Simulation summary

V₂Te₂O₉ [Fdd2], Sb substituting for Te (Sb_Te) by the study of a defect (r2SCAN, against HSE06's band edges) → defect's formation energy in mid-gap, under the growth that favours it 1.34 eV
powellite (CaMoO₄) by derived from a search for surface states (r2SCAN) → share of the crystal's semilocal gap that the face keeps 96 %
NbSe₇F₄₈(0001) slab [R3̄] by r²SCAN (remark: may be polar) → surface energy 0.0 J/m2
HfV₂O₆ [P4₂/mnm] by r2SCAN+U → density 6.49 g/cm³, energy above competing phases 51 meV/atom
Mg₂Pd₅Cu(2 0 1) slab [Pbam] by r²SCAN (remark: on (201), next to Pd) → barrier to splitting adsorbed H2 in r2SCAN 0.01 eV, energy of H2's fragments side by side in r2SCAN -1.05 eV, transition-state energy for splitting H2 in r2SCAN -0.37 eV
NaGeSbTe₃ [P3m1] by r2SCAN+rVV10 → energy of formation -0.4 eV/atom
CsCl-type NdZn(1 1 0) slab by r²SCAN → surface energy 0.9 J/m2
AgCdGaTe₃ [Cm] by r2SCANh → energy of formation -0.4 eV/atom